- corundum (Al2O3), Y(Al)–H(i), charge 0, spin 1/2, about C1 symmetry, nucleus: O with 4 Al at 1.86 to 1.98 Å and 1 H at 2.01 Å, 2.01 Å from the atom with the most spin: r2SCAN on HSE06 geometries (remark: this charge is never the stable one) ¹⁷O nuclear quadrupole coupling e²Qq/h 2.22 MHz, atomic spin population (Voronoi partitioning) 0.057 electrons